Formula, Symmetry, Case, Method, Remark, Result
α-Al2O3, -, "silicon substitutional on aluminum neighboring a magnesium substitutional on aluminum, in its lowest form at each charge", HSE, not checked against measurements, "formation energy change ΔE_form of the defect in charge state 0 for a -1.5% hydrostatic change in cell volume 21 meV; formation energy change ΔE_form of the defect in charge state 0 for a +1.5% hydrostatic change in cell volume -23 meV; change in defect formation energy at -2% biaxial strain in the (001) plane for charge state 0 36 meV; change in defect formation energy at +2% biaxial strain in the (001) plane for charge state 0 -49 meV; ΔE_form (-1% strain, uniaxial stress ∥ [100], q = 0, most stable orientation) 6 meV; ΔE_form (+1% strain, uniaxial stress ∥ [100], q = 0, most stable orientation) -9 meV"
layered hexagonal (held flat) AlN with Si on 6.25% of the cation sites and compensating vacancies on 2.08% of the cation sites, -, "clamped to the wurtzite phase's (0001) plane at -2% biaxial strain, one quasi-random Al44Si3N48 cell", r2SCAN+rVV10, the same calculation in HSE06 missed its lab check, calculated band gap (counting any defect levels) 3.98 eV
amorphous TiSi2O6, -, one NH3 molecule, transition-state theory on r2SCAN+rVV10, "not checked against measurements; a learned potential made the glass; uncertain by an order of magnitude or more; a real film may be far more permeable; in some cells one of the path's saddles is unconfirmed, so the barrier may be too low, or a lower path may be missing, or counted from a lower form of the glass", "dilute-gas permeability at 200 °C (log10 of the value in mol/(m s Pa), median of 5 cells) -20.4; dilute-gas permeability at 400 °C (log10 of the value in mol/(m s Pa), median of 5 cells) -19.1; dilute-gas permeability at 900 °C (log10 of the value in mol/(m s Pa), median of 5 cells) -17.5"
an N vacancy with added H and F near the interface of Al2O3 on GaN(0001), -, "1.5 Å into the GaN from interface 1, the Ga face, (0001), of GaN against Al2O3", TASK, one site in one model; a metastable level in HSE06; its depth differs with its charge; the same calculation in HSE06 missed its lab check, energy of the +3/+2 transition level relative to the valence-band edge of GaN 2.21 eV; energy of the +2/+1 transition level relative to the valence-band edge of GaN 0.69 eV
α-quartz SiO2(10-10) with 7.6 vicinal silanols per nm², -, "ordered monolayer of the aminosilane C12H29NSi (O-H* + R-SiMe2(NMe2) → O-SiMe2R* + HNMe2, R = octyl), 2.55 molecules per nm², 2 per cell", BEEF-vdW on rev-vdW-DF2 geometries, not checked against measurements, "per-molecule reaction energy ΔEr (from the uncoated surface and gaseous reactant, ΔEr < 0 favorable) -1.06 eV"
zinc-blende GaP, F-43m, "zinc substitutional on gallium neighboring a cadmium substitutional on gallium, charge -1, spin 1/2, about Cs symmetry, nucleus: P with 4 Ga at 2.36 to 2.37 Å, 7.55 Å from the atom with the most spin", DD-PBE0 on HSE06 geometries, -, integrated spin magnetization in the atom's Voronoi volume 0.027 electrons
zinc-blende InP, F-43m, "Pt on In's site, charge +1, spin 1, about Cs symmetry, nucleus: In with 4 P at 2.55 to 2.60 Å, 4.13 Å from the atom with the most spin, mean of 2 alike", r2SCAN on HSE06 geometries, the ground state is unsure, integrated spin magnetization in the atom's Voronoi volume 0.024 electrons
gas-phase dissociative electron attachment e⁻ + Y(NH2)(OEt)2 → Y(OEt)2 + NH2⁻, -, -, CCSD(T)//ωB97X-D3(BJ), not checked against measurements, minimum energy thermochemically required for the reaction at 0 K 3.31 eV
OsAl, Pm-3m, "ruthenium diffusing by the vacancy mechanism, on Al's site, paired with a vacancy of Al", optB86b-vdW on r2SCAN geometries, not checked against measurements; an upper bound; activation energies built on it missed their lab check, "activation energy for migration in three dimensions 4.34 eV; maximum saddle-point energy of the dopant-moving jumps, with the lowest dopant–vacancy pair as zero 2.00 eV"
cubic GaAs, -, "zinc substitutional on gallium neighboring a gallium-on-arsenic antisite defect, in its lowest form at each charge", r²SCAN, the spin is unsure, "P_min (q = +1, EF at VBM), lowest principal value of the elastic dipole tensor Pij (P > 0 for expansion) -0.3 eV; P2 (principal elastic dipole components ordered P1 ≤ P2 ≤ P3, positive = expansive), q = +1, EF = E_VBM 4.8 eV; largest principal value of the elastic dipole tensor in charge state +1 with the Fermi level at the VBM (positive for lattice expansion) 4.8 eV"
S in-diffusion at Si-terminated NiSi2(111), -, "2.0 S atoms/nm², from its most stable site on the surface to that up to 2.58 Å deep", BEEF-vdW on rescaled rev-vdW-DF2 geometries, not checked against measurements; the saddle leads to a state with a displaced host atom, overall energy barrier without zero-point correction 3.88 eV
oxidative attack of aqueous HO2⁻ on the Si–Ge bond of the SiH2F–GeH3 cluster model of SiGe, -, "3 further explicit waters, etchant at 1 mol/L, an alternative to the lowest path found, multistep oxidation", PBE0-D3(BJ)/SMD//B3LYP-D4, "this method missed its lab check; rough, as a constrained structure stands in for a saddle; ωB97M-V's barriers for Ge and SiGe are far above those from measured etch rates", activation free energy at 25 °C (largest rise from the reactants or any earlier minimum) 35.0 kJ mol⁻¹